## amorphous In-Zn-O with In:Zn = 1:3, O atom (bonded to 4 Zn; 3.85 Å from the defect) at interstitial H (charge +1; as a hydroxyl; nearest metals Zn at 2.3 Å, In at 2.5 Å, In at 2.5 Å, In at 2.7 Å and In at 2.8 Å)
r2SCAN results
remark: not checked against measurements; a learned potential made the glass; without the cell's charged background, about 0.2 eV higher per unit of positive charge; with the core hole its sign may differ
O 1s XPS binding energy shift (initial-state approximation) referenced to the mean of all O sites in the defect-free film: 0.14 eV
initial-state O 1s core-level shift (CLS) from the same atom's binding energy in the pristine structure: -0.04 eV

## amorphous In-Ga oxide (In:Ga = 2:1), O atom (bonded to 2 In and 2 Ga; 3.62 Å from the defect) at interstitial H (charge -1; as a hydroxyl; nearest metals In at 2.4 Å, Ga at 2.4 Å, In at 2.6 Å, In at 2.6 Å and In at 3.1 Å)
r2SCAN results
remark: not checked against measurements; a learned potential made the glass; metals trap two of the electrons, and in HSE06 such forms are almost never as stable as charge +1; includes a lasting rearrangement of the glass; without the cell's charged background, about 0.2 eV higher per unit of positive charge; with the core hole its sign may differ
O 1s XPS binding energy shift (initial-state approximation) referenced to the mean of all O sites in the defect-free film: 0.09 eV
initial-state O 1s core-level shift (CLS) from the same atom's binding energy in the pristine structure: -0.07 eV

## amorphous In-Ga-O with In:Ga = 1:2, O atom (bonded to 3 Ga; 3.17 Å from the defect) at an O vacancy (charge 0; the missing O was bonded to 3 Ga; nearest metals Ga at 1.5 Å, Ga at 1.6 Å, Ga at 2.6 Å, In at 3.1 Å and Ga at 3.4 Å)
r2SCAN results
remark: not checked against measurements; a learned potential made the glass; with the core hole its sign may differ
O 1s XPS binding energy shift (initial-state approximation) referenced to the mean of all O sites in the defect-free film: -0.19 eV
initial-state O 1s core-level shift (CLS) from the same atom's binding energy in the pristine structure: -0.37 eV

## amorphous In-Ga-O with In:Ga = 1:5, O atom (bonded to 2 Ga; to 3 Ga without the defect; 3.04 Å from the defect) at interstitial H (charge +1; as a hydroxyl; nearest metals Ga at 2.3 Å, Ga at 2.5 Å, Ga at 2.5 Å, Ga at 2.7 Å and Ga at 3.2 Å)
r2SCAN results
remark: not checked against measurements; a learned potential made the glass; without the cell's charged background, about 0.2 eV higher per unit of positive charge; with the core hole its sign may differ
O 1s XPS binding energy shift (initial-state approximation) referenced to the mean of all O sites in the defect-free film: -0.70 eV
initial-state O 1s core-level shift (CLS) from the same atom's binding energy in the pristine structure: -0.71 eV

## amorphous In-Ga-Zn-O (In:Ga:Zn = 1:3:6), O atom (bonded to 1 Ga and 3 Zn; 3.04 Å from the defect) at interstitial H (charge -1; as a hydroxyl; nearest metals Zn at 2.5 Å, Ga at 2.5 Å, Zn at 2.5 Å, Ga at 2.7 Å and Zn at 3.0 Å)
r2SCAN results
remark: not checked against measurements; a learned potential made the glass; metals trap two of the electrons, and in HSE06 such forms are almost never as stable as charge +1; includes a lasting rearrangement of the glass; without the cell's charged background, about 0.2 eV higher per unit of positive charge; with the core hole its sign may differ
O 1s XPS binding energy shift (initial-state approximation) referenced to the mean of all O sites in the defect-free film: 0.57 eV
initial-state O 1s core-level shift (CLS) from the same atom's binding energy in the pristine structure: 0.07 eV

## amorphous In-Ga-Zn-O (In:Ga:Zn = 1:4:1), O atom (bonded to 3 Ga and 1 Zn; 3.20 Å from the defect) at interstitial H (charge -1; as H on metal; nearest metals Ga at 1.6 Å, Ga at 1.6 Å, Ga at 2.5 Å, Ga at 3.1 Å and Ga at 3.3 Å)
r2SCAN results
remark: not checked against measurements; a learned potential made the glass; usually not the lowest form at this charge; includes a lasting rearrangement of the glass; without the cell's charged background, about 0.2 eV higher per unit of positive charge; with the core hole its sign may differ
O 1s XPS binding energy shift (initial-state approximation) referenced to the mean of all O sites in the defect-free film: 0.24 eV
initial-state O 1s core-level shift (CLS) from the same atom's binding energy in the pristine structure: -0.08 eV

## amorphous Ga-Zn-O with Ga:Zn = 5:1, O atom (neighbours Ga at 1.84 Å (which has 4 O), Ga at 1.85 Å (4 O), Ga at 1.92 Å (5 O); 3.8 Å from the defect) at interstitial H (charge -1; as H on metal; nearest metals Ga at 1.6 Å, Ga at 2.6 Å, Ga at 2.7 Å, Ga at 2.8 Å and Zn at 2.9 Å)
r2SCAN results
remark: not checked against measurements; a learned potential made the glass; usually not the lowest form at this charge; without the cell's charged background, about 0.2 eV higher per unit of positive charge; with the core hole its sign may differ
O 1s XPS binding energy shift (initial-state approximation) referenced to the mean of all O sites in the defect-free film: 0.71 eV
initial-state O 1s core-level shift (CLS) from the same atom's binding energy in the pristine structure: 0.65 eV

## amorphous In-Ga-Zn-O (In:Ga:Zn = 2:1:1), O atom (neighbours Ga at 1.85 Å (which has 4 O), Ga at 1.95 Å (4 O), In at 2.19 Å (6 O), Zn at 2.29 Å (4 O)), melt-quench model no. 8, without defects
r2SCAN results
remark: not checked against measurements; a learned potential made the glass
O 1s XPS binding energy shift (initial-state approximation) referenced to the mean of all O sites in the defect-free film: 0.96 eV